Simulation summary

According to vdW-DF-cx, monoclinic MnRuBi₄ (P2/m) has a magnetic moment of 0.48 μB per atom.
According to MEAM (force field), the (100) face of tetragonal Cr₄Fe₅ (I4/mmm) (film thickness 8.3 Å) has a surface energy σ of 2.32 J m-2.
According to TASK, the (110) face of tetragonal RhPd₅ (P4/mmm) (film thickness 5.8 Å) has a vacuum work function of 4.60 eV.
At the DFT (r2SCAN) level, a neutral Sb antisite on the Pd site (Sb_Pd) (site 1 of 4) in tetragonal Cr₂Pd₉Sb (P4/mmm) (24 atoms per supercell) shows a mean radial displacement of the defect's first coordination shell (positive outward) of 0.004 Å and a maximum atomic displacement in the host lattice of 0.021 Å.
At the r2SCAN-L level, MgGeN2 (P21/c) shows a CBM effective mass of 0.27 m0.
At the hybrid DFT (HSE06) level, Cd replacing In (Cd_In) (next to 1 Al, 5 In and 8 Pd) in tetragonal Pd₄In₃Al (P4/mmm) (1 out of 12) shows an energy of substitution of 0.10 eV.
According to DFT (LDA), tetragonal RhGa₄Al (I4/mcm) has a formation energy from the elements of -0.39 eV atom⁻¹.
According to hybrid DFT (HSE06), the (0001) face of D019 Co₃Pt (film thickness 6.1 Å) (remark: doubtful) has an average DOS within approximately ±0.2 eV of the Fermi level of 0.218 states/eV per atom and a spin polarisation in the vicinity of the Fermi level of 22.42 %.
According to hybrid DFT (HSE06), the (11-20) surface of BaSrIrGa (R3m) (6.5 Å film) has a calculated band gap of 0.00 eV.
According to r2SCAN+D3(BJ)-ATM+SOC, Mo replacing Si (Mo_Si) in trigonal titanium disilicide (P3₂12) (1 out of 18) has an average DOS within approximately ±0.4 eV of the Fermi level of 0.448 states/eV per atom.
At the r2SCAN+SOC level, Tl replacing In (Tl_In) in tetragonal La₃In₄Ge (I4/mcm) (1 out of 16) (remark: doubtful: the cells may differ in a second way, such as a distortion that only some of them made, so their differences needn't come from the stated change) shows an average DOS within approximately ±0.4 eV of the Fermi level of 0.603 states/eV per atom.
At the DFT (LDA) level, the (001) surface of AgNO3 (P21212) (5.1 Å film) (remark: doubtful: it includes the strain energy of another functional's geometry) shows a surface energy σ of 0.32 J m-2.
At the MGGAC level, a neutral Sb interstitial in In3AlP3Sb (Pm) (32-atom cell) shows a M_tot per cell of 1 μ_B and a largest on-site spin moment of 0.207 μ_B.
At the hybrid DFT (HSE06) level, tetragonal MnReAl (I4mm) shows an average DOS within approximately ±0.4 eV of the Fermi level of 0.457 states/eV per atom.
According to DFT (PBEsol), Pt substituting for Ag in PdAg3 (P63/mmc) (1 in 18) has an energy of substitution of 0.21 eV.
At the PET-OMAD-S (machine-learned potential) level, the (110) face of tetragonal NbV₂Mo (P4/mmm) (film thickness 6.5 Å) shows a surface energy σ of 2.52 J m-2.